We ran RPBE//rev-vdW-DF2 on the reaction Ir(MeCp)(chd)* + O* → Ir(cyclo[C(CH2)CHCHCHCH])(chd)* + OH* on Ir(100) (chd: 1,3-cyclohexadiene) (remark: an adsorbate's ring lies on the surface, and has nearly left its metal) and found that its barrier height from the separately adsorbed reactants is 1.10 eV. When the reaction CHCCHCHCHCC* + O* → CCCHCHCHCC* + OH* on the Rh(100) surface is calculated with optB88-vdW//rev-vdW-DF2 (remark: the same calculation in rev-vdW-DF2 missed its lab check), the barrier height from the separately adsorbed reactants is 1.36 eV. When the surface reaction Hf(NH)Cl* + H* ⟶ Hf(NH)* + HCl* on the Hf/N-terminated HfN(100) slab is calculated with optB88-vdW//rev-vdW-DF2 (remark: the same calculation in rev-vdW-DF2 missed its lab check; freeing the products takes more than this barrier; the path's real top is probably higher; only an estimate, as no saddle converged; a reactant or product has no intact minimum), the barrier height from the separately adsorbed reactants is 3.14 eV. When the step RuCl2(CO)3* + Zn* → RuCl(CO)3* + ZnCl* on Ru(0001) with a preadsorbed Zn coverage of 15.7 nm⁻² (cell cross-section 1.59 nm^2) is calculated with RPBE//rev-vdW-DF2 (remark: it may split as it lands), the barrier height from the separately adsorbed reactants is 0.18 eV.